Simulation summary

| Crystal | Case | Functional | Remark | Log10 of the uptake rate on Ru(0001) over that on fluorinated Si3N4 (150 °C) |
|---|---|---|---|---|
| bare Ru(0001) versus amorphous Si3N4 with 4.3 F and 4.3 NH per nm² | initial uptake of tricarbonyl(trimethylenemethane)ruthenium after the inhibitor aniline (100 Pa; a layer with a one-molecule gap in each cell wherever it stays), precursor at 10 Pa | transition-state theory on optB88-vdW//r2SCAN+rVV10 (no better than guessing on published processes) | r2SCAN+rVV10 missed its lab check on sticking probabilities; first steps on ideal surfaces, not a film's selectivity; one patch of a glass that a learned potential made; the slab has a lower form; this approach missed its lab check on selectivity; uptake on Ru(0001) may be too high; uptake on fluorinated Si3N4 may be too low | 12.7 |